Calculated properties

amorphous indium zinc oxide with an atomic In:Zn ratio of 2:1, In atom (bonded to 6 O; 2.75 Å from the defect) at interstitial H (charge -1; as a hydroxyl; nearest metals Zn at 2.4 Å, In at 2.5 Å, Zn at 2.6 Å, In at 2.8 Å and In at 3.1 Å) by LAK on r²SCAN geometries (remark: such values missed their lab check, which had only other elements; a learned potential made the glass; metals trap two of the electrons, and in HSE06 such forms are almost never as stable as charge +1; includes a lasting rearrangement of the glass; the sign means little, as η is near 1) -> quadrupole coupling C_Q of ¹¹⁵In -151 MHz
a-InGaZnO (In:Ga:Zn = 3:1:1), In atom (bonded to 5 O at 2.07 to 2.18 Å), defect-free quenched configuration #5 by r²SCAN with semicore states (remark: such values missed their lab check, which had only other elements; a learned potential made the glass) -> quadrupole coupling C_Q of ¹¹⁵In 276 MHz
a-InGaZnO (In:Ga:Zn = 2:1:3), In atom (bonded to 6 O; 3.26 Å from the defect) at an O vacancy holding two H (charge 0; as two H on metals; the missing O was bonded to 4 In; nearest metals In at 2.2 Å, In at 2.3 Å, In at 2.4 Å, In at 2.8 Å and Zn at 3.0 Å) by LAK on r²SCAN geometries (remark: such values missed their lab check, which had only other elements; a learned potential made the glass) -> quadrupole coupling C_Q of ¹¹⁵In 280 MHz
amorphous indium zinc oxide with an atomic In:Zn ratio of 1:1, In atom (bonded to 5 O; 3.93 Å from the defect) at interstitial H (charge -1; as H on metal; nearest metals Zn at 1.6 Å, In at 2.0 Å, In at 2.7 Å, Zn at 2.7 Å and Zn at 2.8 Å) by LAK on r²SCAN geometries (remark: such values missed their lab check, which had only other elements; a learned potential made the glass; usually not the lowest form at this charge; includes a lasting rearrangement of the glass; the sign means little, as η is near 1) -> quadrupole coupling C_Q of ¹¹⁵In 181 MHz
amorphous indium gallium oxide with an atomic In:Ga ratio of 1:1, In atom (bonded to 5 O; to 6 O without the defect; 2.58 Å from the defect) at an O vacancy (charge 0; the missing O was bonded to 3 In and 1 Ga; nearest metals In at 1.7 Å, Ga at 1.8 Å, In at 2.2 Å, In at 2.6 Å and Ga at 3.0 Å) by HSE06 on r²SCAN geometries (remark: such values missed their lab check, which had only other elements; a learned potential made the glass) -> quadrupole coupling C_Q of ¹¹⁵In 182 MHz
amorphous In-Ga oxide (In:Ga = 2:1), In atom (neighbours O at 2.09, 2.09, 2.28, 2.31 and 2.40 Å; H at 1.89 Å; nearest metal Ga at 2.99 Å; 1.89 Å from the defect) at interstitial H (charge -1; as H on metal; nearest metals In at 1.9 Å, In at 2.0 Å, In at 2.3 Å, Ga at 3.2 Å and In at 3.3 Å) by r²SCAN (remark: such values missed their lab check, which had only other elements; a learned potential made the glass; usually not the lowest form at this charge) -> quadrupole coupling C_Q of ¹¹⁵In 192 MHz, field-gradient asymmetry η 0.10
amorphous indium gallium oxide with an atomic In:Ga ratio of 3:1, In atom (bonded to 5 O; to 6 O without the defect; 2.63 Å from the defect) at an O vacancy (charge +2; the missing O was bonded to 3 In; nearest metals In at 2.4 Å, In at 2.6 Å, In at 2.8 Å, In at 2.8 Å and Ga at 2.9 Å) by r²SCAN (remark: such values missed their lab check, which had only other elements; a learned potential made the glass) -> quadrupole coupling C_Q of ¹¹⁵In 241 MHz, field-gradient asymmetry η 0.68
amorphous indium zinc oxide with an atomic In:Zn ratio of 5:1, In atom (bonded to 6 O; 3.83 Å from the defect) (the higher in coupling of 2 such) at an O vacancy holding one H (charge +1; as H on metal; the missing O was bonded to 2 In and 1 Zn; nearest metals Zn at 1.9 Å, In at 2.2 Å, In at 2.6 Å, Zn at 2.7 Å and In at 3.3 Å) by r²SCAN (remark: such values missed their lab check, which had only other elements; a learned potential made the glass; includes a lasting rearrangement of the glass) -> quadrupole coupling C_Q of ¹¹⁵In 259 MHz, field-gradient asymmetry η 0.34
a-InGaZnO (In:Ga:Zn = 4:1:1), In atom (bonded to 6 O; 2.95 Å from the defect) at an O vacancy holding one H (charge -1; as H on metal; the missing O was bonded to 4 In; nearest metals In at 1.6 Å, In at 2.0 Å, In at 2.3 Å, In at 2.7 Å and In at 3.8 Å) by r²SCAN (remark: such values missed their lab check, which had only other elements; a learned potential made the glass; it may ionize in a larger cell; metals trap two of the electrons, and in HSE06 such forms are almost never as stable as charge +1) -> quadrupole coupling C_Q of ¹¹⁵In -153 MHz, field-gradient asymmetry η 0.40
amorphous indium gallium oxide with an atomic In:Ga ratio of 1:2, In atom (bonded to 6 O; to 5 O without the defect; 3.19 Å from the defect) at an O vacancy holding one H (charge +1; as H on metal; the missing O was bonded to 3 Ga; nearest metals Ga at 1.7 Å, Ga at 1.9 Å, Ga at 2.2 Å, In at 3.2 Å and Ga at 3.7 Å) by LAK on r²SCAN geometries (remark: such values missed their lab check, which had only other elements; a learned potential made the glass; includes a lasting rearrangement of the glass; the sign means little, as η is near 1) -> quadrupole coupling C_Q of ¹¹⁵In 291 MHz
a-InGaZnO (In:Ga:Zn = 1:1:4), In atom (neighbours O at 2.15, 2.19, 2.19, 2.24 and 2.38 Å; H at 1.85 Å; nearest metal Ga at 3.10 Å; 1.85 Å from the defect) at an O vacancy holding one H (charge -1; as H on metal; the missing O was bonded to 1 In and 2 Zn; nearest metals Zn at 1.6 Å, Zn at 1.8 Å, In at 1.8 Å, Zn at 2.8 Å and In at 2.9 Å) by LAK on r²SCAN geometries (remark: such values missed their lab check, which had only other elements; a learned potential made the glass; metals trap two of the electrons, and in HSE06 such forms are almost never as stable as charge +1; the sign means little, as η is near 1) -> quadrupole coupling C_Q of ¹¹⁵In 248 MHz, field-gradient asymmetry η 0.96
amorphous In-Ga-Zn oxide (In:Ga:Zn = 3:2:1), In atom (bonded to 4 O; to 5 O without the defect; 3.27 Å from the defect) at an O vacancy holding two H (charge +2; as one H on metal and a hydroxyl; the missing O was bonded to 2 In and 1 Ga; nearest metals In at 2.0 Å, In at 2.1 Å, Ga at 2.8 Å, Ga at 3.0 Å and Ga at 3.4 Å) by HSE06 on r²SCAN geometries (remark: such values missed their lab check, which had only other elements; a learned potential made the glass) -> quadrupole coupling C_Q of ¹¹⁵In -318 MHz